Computed values

We ran r²SCAN+rVV10 on an α-In2Se3-type monolayer of Ga2SSe2 (S-Ga-Se-Ga-Se from the bottom) (relaxed from a polar start, fourfold metal below and sixfold above) (remark: not checked against measurements) and found that its thickness t between the top and bottom planes of atoms is 6.19 Å, its middle-anion height above the mean metal plane is 0.355 Å, its out-of-plane dipole moment per unit area P_2D (positive upward) is -10.27 pC/m and its ΔV (vacuum above minus vacuum below) is -1.160 V.